First-principles data

compound & functional & remark & result \\
\hline
film of PtP$_{2}$(100) [Pa$\bar{3}$] on WSe$_{2}$(0001) [P6$_{3}$/mmc] & r2SCAN+rVV10 & - & work of interfacial separation 0.357 J m-2; d$_{min}$ (film–substrate) 3.23 Å; interfacial dipole energy 0.366 eV \\
film of Pd$_{7}$Se$_{2}$(001) [P2$_{1}$/c] on Cu(110) [Fm$\bar{3}$m], lattice match 2 & r2SCAN+rVV10 & - & work of interfacial separation 2.99 J m-2; d$_{min}$ (film–substrate) 2.44 Å; junction contact potential 0.431 eV \\
film of Ni$_{2}$In$_{3}$(0001) [P$\bar{3}$m1] on LaZn(100) [Pm$\bar{3}$m], lattice match 4 & r2SCAN+rVV10 & - & work of interfacial separation 2.50 J m-2; d$_{min}$ (film–substrate) 2.51 Å; junction contact potential 0.348 eV \\
film of CuGaSe$_{2}$(101) [I$\bar{4}$2d] on Sr$_{2}$NI(0001) [R$\bar{3}$m] & r2SCAN+rVV10 & - & work of interfacial separation 0.315 J m-2; d$_{min}$ (film–substrate) 2.61 Å; interfacial dipole energy 0.246 eV \\
Pm-3m LaPd3(111) on Pnma SnS(100) & r2SCAN+rVV10 & this method failed a lab check: work of separation & work of interfacial separation 1.47 J m-2 \\
film of HfSi$_{2}$(010) [Cmcm] on CdTe(110) [F$\bar{4}$3m] & r2SCAN+rVV10 & this method failed a lab check: work of separation & work of interfacial separation 1.18 J m-2 \\
film of Co(111) [Fm$\bar{3}$m] on OsSb$_{2}$(010) [Pnnm] & r2SCAN+rVV10 & this method failed a lab check: work of separation & work of interfacial separation 2.41 J m-2 \\
film of Bi$_{2}$Se$_{3}$(0001) [R$\bar{3}$m] on CdAs$_{2}$O$_{6}$(10$\bar{1}$0) [P$\bar{3}$1m] & r2SCAN+rVV10 & - & work of interfacial separation 0.269 J m-2; d$_{min}$ (film–substrate) 3.18 Å; interfacial dipole energy -1.13 eV \\
film of InN(10$\bar{1}$0) [P6$_{3}$mc] on GdTaO$_{4}$(001) [P2/c] & r2SCAN+rVV10 & - & work of interfacial separation 1.68 J m-2; d$_{min}$ (film–substrate) 2.13 Å; interfacial dipole energy -0.0160 eV \\
I4/mmm TiH2(101) on P-3m1 Sb2Te(0001) & r2SCAN+rVV10 & - & work of interfacial separation 0.749 J m-2; d$_{min}$ (film–substrate) 2.50 Å; junction contact potential -0.364 eV \\
film of Ag$_{2}$F(01$\bar{1}$1) [P$\bar{3}$m1] on Au(100) [Fm$\bar{3}$m] & r2SCAN+rVV10 & - & work of interfacial separation 1.80 J m-2; d$_{min}$ (film–substrate) 2.59 Å; junction contact potential -0.447 eV \\
film of ScPd$_{3}$(100) [Pm$\bar{3}$m] on TiN(100) [Fm$\bar{3}$m] & r2SCAN+rVV10 & - & work of interfacial separation 2.17 J m-2; d$_{min}$ (film–substrate) 2.24 Å; junction contact potential 1.89 eV \\
film of KCl(100) [Fm$\bar{3}$m] on CsH(100) [Fm$\bar{3}$m] & r2SCAN+rVV10 & - & work of interfacial separation 0.343 J m-2; d$_{min}$ (film–substrate) 3.00 Å; interfacial dipole energy 1.22 eV \\
P-3m1 Rb2PtC2(10-10) on Fm-3m KF(100) & r2SCAN+rVV10 & - & work of interfacial separation 0.237 J m-2; d$_{min}$ (film–substrate) 2.83 Å; interfacial dipole energy -0.333 eV \\
film of Co(110) [Fm$\bar{3}$m] on La$_{2}$SiO$_{5}$(100) [P2$_{1}$/c] & r2SCAN+rVV10 & this method failed a lab check: work of separation & work of interfacial separation 1.42 J m-2 \\
I4/mmm Bi2O2Se(112) on P-3m1 SrMg2As2(10-11) & r2SCAN+rVV10 & - & work of interfacial separation 0.820 J m-2; d$_{min}$ (film–substrate) 1.96 Å; interfacial dipole energy 0.319 eV \\
film of Au(111) [Fm$\bar{3}$m] on BiVO$_{4}$(010) [Pbcn], lattice match 2 & r2SCAN+rVV10 & this method failed a lab check: work of separation & work of interfacial separation 0.642 J m-2 \\
film of Al(100) [Fm$\bar{3}$m] on TaRuSb(110) [F$\bar{4}$3m], lattice match 2 & r2SCAN+rVV10 & this method failed a lab check: work of separation & work of interfacial separation 2.69 J m-2 \\
film of LiTl(110) [Pm$\bar{3}$m] on Hf$_{5}$Al$_{3}$N(10$\bar{1}$0) [P6$_{3}$/mcm] & r2SCAN+rVV10 & - & work of interfacial separation 1.86 J m-2; d$_{min}$ (film–substrate) 2.64 Å; junction contact potential -1.10 eV \\
film of Sm$_{2}$O$_{2}$S(0001) [P$\bar{3}$m1] on GaAs(111)A [F$\bar{4}$3m], lattice match 2 & r2SCAN+rVV10 & - & work of interfacial separation 1.42 J m-2; d$_{min}$ (film–substrate) 1.99 Å; interfacial dipole energy -1.11 eV \\
film of AgInSe$_{2}$(110) [I$\bar{4}$2d] on Mg$_{2}$Sn(110) [Fm$\bar{3}$m] & r2SCAN+rVV10 & - & work of interfacial separation 0.926 J m-2; d$_{min}$ (film–substrate) 2.56 Å; interfacial dipole energy 0.905 eV \\
Fm-3m HgF2(100) on I-4 Cu2ZnSnS4(100) & r2SCAN+rVV10 & - & work of interfacial separation 1.82 J m-2; d$_{min}$ (film–substrate) 1.97 Å; interfacial dipole energy 1.70 eV \\
film of Mg(10$\bar{1}$0) [P6$_{3}$/mmc] on 4H SiC(10$\bar{1}$0), lattice match 3 & r2SCAN+rVV10 & this method failed a lab check: work of separation & work of interfacial separation 2.50 J m-2 \\
film of SiS$_{2}$(010) [Ibam] on KAlF$_{4}$(001) [P4/mbm] & r2SCAN+rVV10 & - & work of interfacial separation 0.115 J m-2; d$_{min}$ (film–substrate) 3.28 Å; interfacial dipole energy 0.239 eV \\